First-principles data

Q: What does DD-PBE0 on HSE06 geometries give for a Nb–H defect pair ($\mathrm{Nb_{Hf}}$–$\mathrm{H_{i}}$) in m-hafnium oxide (charge +1, spin 1/2, about C1 symmetry, nucleus: Hf with 7 O at 2.04 to 2.24 Å, 3.41 Å from the atom with the most spin)?
A: The integrated spin magnetization in the atom's Voronoi volume is 0.003 electrons.